Calculated properties

r2SCAN shifted to the HSE06 gap gives tetragonal BaC4O4 (space group I4/mcm, #140) an ordinary refractive index at 589 nm of 1.81 and a nc(589 nm) of 2.05.
DFT (r2SCAN) predicts that monoclinic Sr8In2P (space group C2/m, #12) (remark: metallic, and in good metals electrons carry most of the heat) has a B/G of 1.92, a longitudinal wave velocity of 2.98 km/s, a transverse sound velocity of 1.65 km/s, a mean sound velocity vm of 1.84 km/s, a Debye temperature θD of 154 K and a minimal lattice thermal conductivity (k_min) of 0.28 W/(m·K).
DFT (r2SCAN) gives tetragonal Ca2Pt4AuGe3 (space group P-4m2, #115) an unscreened Drude plasma energy of 4.50 eV, a smallest principal Drude plasma energy ħω_p of 3.56 eV, an energy of the lowest-lying plasmon of 14.19 eV, a localised surface plasmon Q factor (−ε1/ε2) for 633 nm light of 0.53, a percentage of solar radiation absorbed by an opaque slab of 38 % and a VLT (10 nm film) of 37 %.
DFT (r2SCAN) predicts that tetragonal Ta6WFe (space group I4/mmm, #139) has a net magnetic moment μ of 0.00 μB per atom.
DFT (r2SCAN) gives cubic ScTiRuIr (space group F-43m, #216) a Re εr at 633 nm wavelength of 2.6 and an imaginary part of the dielectric constant at a wavelength of 633 nm of 24.
r2SCAN shifted to the HSE06 gap gives rhombohedral Ba4Pd3ThO12 (space group R-3m, #166) a direct optical absorption onset E_onset at 1 μm⁻¹ of 3.68 eV, a computed onset–gap separation (E_onset − E_gap) of 0.14 eV, a direct optical absorption onset E_onset at 10 μm⁻¹ of 3.82 eV, an absorption coefficient at 589 nm from direct transitions of 0.00 per μm and a η_max of an ideal 0.5 μm thick solar cell (direct transitions only) of 0.6 %.
r2SCAN+U predicts that orthorhombic Li2NpO3 (space group Cmmm, #65) has a Np-site μ_spin magnitude (incl. SOC) of 2.47 μ_B.
DFT (r2SCAN) predicts that orthorhombic BaBiO2I (space group Cmcm, #63) has a rigidity modulus of 19.5 GPa, a tensile modulus of 49.8 GPa, a Poisson ratio (ν) of 0.28, a density ρ of 6.56 g/cm³, a bulk modulus (K) of 33.0 GPa and a universal anisotropy of 1.2.